Within vdW-DF-cx, Pt_{Ag} in Ag2AuCa4 (No. 166) (1 in 8) (remark: doubtful: it includes the strain energy of another functional's geometry) is found to have a substitution energy of -1.55 eV.
Within r2SCAN, Si_{B} (site 2 of 2) in ZnLiBO3 (No. 2) (1 in 8) is found to have a substitution energy of 1.67 eV.